DFT results

TaC (P$\bar{6}$2m) by DFT (LDA) → average DOS within approximately ±0.2 eV of the Fermi level 0.685 states/eV per atom
AgGe (P6/mmm) by DFT (r2SCAN) (remark: doubtful) → average DOS within approximately ±0.2 eV of the Fermi level 0.453 states/eV per atom
NiCoBa$_2$Sb$_2$ (P$\bar{6}$m2) by DFT (r2SCAN) → average DOS within approximately ±0.2 eV of the Fermi level 0.968 states/eV per atom, degree of spin polarisation around E$_F$ -67.34 %, largest single-site spin moment (m$_{max}$) 2.020 Bohr magnetons
PdPt$_4$CrP (P4/mmm) by DFT (r2SCAN) → average DOS within approximately ±0.2 eV of the Fermi level 0.703 states/eV per atom, degree of spin polarisation around E$_F$ 77.47 %, largest single-site spin moment (m$_{max}$) 3.439 Bohr magnetons